{"compound": "InBN2", "space_group": "P-4m2", "system": "-1.5% biaxial strain in the (110) plane", "method": "r2SCAN+rVV10", "volume per atom [Å³ per atom]": 9.8}
{"compound": "c-BP", "system": "-2.4% strain applied along the [001] axis", "method": "r2SCAN", "density ρ [g/cm^3]": 3.028, "nearest-neighbor distance averaged over all atoms [Å]": 1.953, "smallest first-neighbour distance of boron [Å]": 1.953, "maximum first-shell bond length around boron [Å]": 1.953, "mean strain normal to the load axis [%]": 0.441, "observed": "unstrained BP (cubic, F-43m): density = 2.97 g/cm³ (theoretical density)"}
{"compound": "L12 TiAl3", "system": "ε = +1% along [110], all other strain components zero", "method": "LDA", "mean density of states in a window of roughly ±0.2 eV centred on EF [states/eV per atom]": 0.584, "average Fermi velocity [10⁵ m/s]": 5.208, "energy relative to the unstrained structure [meV/atom]": 1.063, "σ (uniaxial, tension positive) [GPa]": 2.218}
{"compound": "triclinic KVOBr3Cl", "space_group": "P1", "system": "(001) plane strained biaxially by +1.5%, remaining dimensions unchanged", "method": "DSH", "theoretical electronic band gap [eV]": 3.64}
{"compound": "tetragonal Na2LiPSe4", "space_group": "I-4", "method": "r2SCAN", "lattice constant a [Å]": 7.137, "unit cell dimension c [Å]": 7.801, "density ρ [g/cm^3]": 3.341, "nearest-neighbor distance averaged over all atoms [Å]": 2.467}
{"compound": "rhombohedral MgYScHfO6", "space_group": "R3", "method": "LDA", "theoretical electronic band gap [eV]": 4.53}
{"compound": "Ti2IrCu5", "space_group": "C222", "method": "HSE06", "mean density of states in a window of roughly ±0.2 eV centred on EF [states/eV per atom]": 0.241}
{"compound": "hexagonal WRu5", "space_group": "P-62m", "method": "r2SCAN+rVV10", "volume per atom [Å³ per atom]": 13.8}
{"compound": "orthorhombic CdZn3S3Se", "space_group": "Pmm2", "method": "PBEsol+D3(BJ)-ATM", "remark": "without LO-TO splitting", "highest optical phonon frequency at Γ [1/cm]": 325}
{"compound": "rhombohedral CdAlSbTe", "space_group": "R3m", "method": "HSE06", "theoretical electronic band gap [eV]": 1.68}
{"compound": "monoclinic TiRhAg", "space_group": "C2/c", "method": "vdW-DF-C09", "remark": "doubtful: it includes the strain energy of another functional's geometry", "heat of formation [eV atom⁻¹]": -0.35}
{"compound": "Ca2Ga4SO7", "space_group": "R3m", "method": "HSE06", "theoretical electronic band gap [eV]": 3.41}
{"compound": "tetragonal TaIrCoAl", "space_group": "P4mm", "method": "PBEsol", "lowest Γ-point phonon frequency excluding acoustic modes (imaginary reported as negative) [1/cm]": 122.5, "basal-plane resistivity due to electron-phonon scattering at room temperature [uOhm cm]": 18.58, "phonon-limited electrical resistivity ρc at room temperature [uOhm cm]": 12.24, "dimensionless electron–phonon coupling λel-ph": 0.517, "electron mean free path at room temperature [nm]": 8.331}
{"compound": "orthorhombic GaAlIn2NAs3", "space_group": "Pmm2", "method": "optB88-vdW", "mean density of states in a window of roughly ±0.2 eV centred on EF [states/eV per atom]": 0.060}
{"compound": "orthorhombic InAl3P3Sb", "space_group": "Pmm2", "system": "-3% biaxial strain parallel to (001)", "method": "r2SCAN-L", "energy relative to the unstrained structure [meV/atom]": 15.44, "mean biaxial stress (tension positive) [GPa]": -3.600}
{"compound": "trigonal HfV2S3Se3", "space_group": "P3m1", "method": "PBEsol+SOC", "mean density of states in a window of roughly ±0.2 eV centred on EF [states/eV per atom]": 0.452, "maximum site-projected spin moment [μB]": 1.130, "largest magnitude of the atomic orbital moment μL [μB]": 0.013}